DFT results

MgIrAs2Se6 [P21, No. 4] / r2SCAN+rVV10 / computed min. direct gap 0.91 eV